First-principles data

compound	system	functional	remark	result
GaEt3 adsorbed on Mo(110), with half a layer of O in threefold hollows (2×1)	undissociated, 0.89 molecules/nm²	r2SCAN+rVV10	at best metastable, as a reacted form is lower in r2SCAN+rVV10	net Bader charge on the adsorbate 0.02 e; work function change on adsorption -0.32 eV
AlF2 adsorbed on Ru(0001)	-	rev-vdW-DF2	-	net Bader charge on the adsorbate 0.42 e; work function change on adsorption (one adsorbate per 1.02 nm²) 0.62 eV; highest harmonic wavenumber of the adsorbate 822 cm-1